{"formula": "ordered Si₀.₅Ge₂.₅N₄", "sg": "#82", "case": "biaxially strained by +2% in the (001) plane, cell otherwise fixed", "xc": "r2SCAN", "me* [m_e]": 0.22}
{"formula": "ordered Hg₀.₂Cd₀.₄Zn₀.₄S", "sg": "#160", "case": "biaxially strained by +1% in the (0001) plane", "xc": "PBEsol", "me* [m_e]": 0.09}
{"formula": "ordered Mg₀.₂₅Cd₀.₅Hg₀.₂₅Se", "sg": "#25", "case": "[010] axis strained by +3%, remaining dimensions unchanged", "xc": "PBE", "me* [m_e]": 0.06}
{"formula": "Cd1 O2 Pb1", "sg": "#99", "xc": "revPBE", "me* [m_e]": 0.69}
{"formula": "cubic SrF₂", "xc": "LDA", "me* [m_e]": 0.50}
{"formula": "BaPbTi2O6", "sg": "Pmm2", "xc": "PW91", "remark": "doubtful", "me* [m_e]": 0.68}
{"formula": "grattarolaite (Fe₃PO₇)", "sg": "#160", "case": "biaxially strained by -1.2% in the (0001) plane", "xc": "LDA+U", "remark": "not the ground state; doubtful", "me* [m_e]": 2.46}
{"formula": "CaHBr", "case": "sheet", "xc": "r²SCAN+D3(BJ)-ATM+SOC", "me* [m_e]": 0.58}
{"formula": "O2 Ti1", "sg": "#152", "case": "uniaxial strain ∥ [112̄0]: +1%", "xc": "mBJ", "me* [m_e]": 1.37, "lab value": "unstrained O2 Ti1 (anatase, I41/amd): electron mass 1 m_e (smallest effective mass, slightly oxygen-deficient)"}
{"formula": "Ba2 La1 Nb1 S6", "sg": "#12", "case": "biaxially strained by +1.6% in the (001) plane", "xc": "WC", "me* [m_e]": 0.44}
{"formula": "RbAlSiO4", "sg": "P63", "xc": "PBE", "me* [m_e]": 0.46}
{"formula": "ordered AlP₀.₆As₀.₄", "sg": "#160", "xc": "PBE", "me* [m_e]": 0.33}
{"formula": "Cs1 In1 Mo1 S4", "sg": "#216", "xc": "PBEsol", "me* [m_e]": 0.89}
{"formula": "alpha-MoTe₂", "case": "biaxially strained by +1.5% in the (0001) plane", "xc": "optB88-vdW", "me* [m_e]": 0.81}
{"formula": "ordered Ga₀.₅Al₀.₅BN₂", "sg": "#8", "case": "biaxially strained by -2% in the (100) plane", "xc": "PBEsol", "me* [m_e]": 0.68}
{"formula": "ordered Cd₀.₅Zn₀.₅MoO₄", "sg": "#3", "case": "biaxially strained by +1.6% in the (100) plane", "xc": "PBEsol", "me* [m_e]": 1.48}
{"formula": "C1 F5 Y3", "sg": "#189", "case": "at 4 gigapascals", "xc": "r2SCAN", "remark": "doubtful", "me* [m_e]": 0.47}
{"formula": "O2 Pb1 Se1 Zr1", "sg": "#99", "case": "biaxially strained by +1% in the (100) plane", "xc": "LDA", "me* [m_e]": 0.63}
{"formula": "ordered Cd₀.₅Hg₀.₅S", "sg": "#8", "case": "uniaxial strain ∥ [100]: +0.5%", "xc": "PBEsol", "remark": "doubtful: the gap is so narrow that the bands may be inverted", "me* [m_e]": 0.04}
{"formula": "trigonal Se", "case": "uniaxial strain ∥ [0001]: -1%", "xc": "PBEsol+D3(BJ)", "me* [m_e]": 0.09}
{"formula": "Ba2 Hf2 O5 S1", "sg": "#139", "case": "uniaxial strain ∥ [110]: -2.25%", "xc": "PBE", "me* [m_e]": 0.43}
{"formula": "Ga1 N5 Sc3 Y1", "sg": "#107", "case": "with the lattice vectors of YSc₃InN₅", "xc": "PBEsol", "remark": "doubtful: the gap is so narrow that the bands may be inverted", "me* [m_e]": 0.20}
{"formula": "Lu1 O4 Ta1", "sg": "#119", "xc": "vdW-DF2", "remark": "doubtful", "me* [m_e]": 0.51}
{"formula": "Cd1 P2", "sg": "#98", "xc": "GLLB-SC", "me* [m_e]": 0.31}
{"formula": "γ-CuI", "case": "biaxially strained by -1.5% in the (111) plane", "xc": "PBEsol+D3", "me* [m_e]": 0.17, "lab value": "unstrained CuI (F-43m): electron mass 0.3 m_e (from emission band temperature shift, exciton-electron collision emission)"}
{"formula": "Ba2SrTi3O9", "sg": "P4/mmm", "xc": "r2SCAN", "me* [m_e]": 0.63}
{"formula": "Ga2 In1 P3", "sg": "#119", "case": "+6.75% [100]/[001] shear strain", "xc": "GLLB-SC", "me* [m_e]": 0.20}
{"formula": "ordered Mg₀.₂Zn₀.₈Se₀.₆Te₀.₄", "sg": "#160", "xc": "PBEsol", "me* [m_e]": 0.09}
{"formula": "ordered K₀.₅Li₀.₅TaO₃", "sg": "#146", "xc": "AM05", "me* [m_e]": 2.66}
{"formula": "As1 P1 Rb4 Zn1", "sg": "#160", "xc": "r2SCAN", "me* [m_e]": 0.27}
{"formula": "As2 Ga3 P1", "sg": "#186", "case": "biaxially strained by +1.6% in the (101̄0) plane, cell otherwise fixed", "xc": "LAK", "remark": "doubtful", "me* [m_e]": 0.14}
{"formula": "half-Heusler HfPtGe", "xc": "PBE", "remark": "doubtful", "me* [m_e]": 0.26}